Simulation summary

[DD-PBE0 on HSE06 geometries] zinc blende gallium(III) arsenide [F4̄3m, No. 216], defect pair of an As-on-Ga antisite and a Ga-on-As antisite, charge +1, spin 1/2, about Cs symmetry, nucleus: As with 4 Ga at 2.45 to 2.46 Å, 3.97 Å from the atom with the most spin, mean of 2 alike (remark: probably depends on the cell's size; sensitive to the k-mesh; rough, as it's sensitive to the k-mesh): ⁷⁵As nuclear quadrupole coupling constant = -13.5 MHz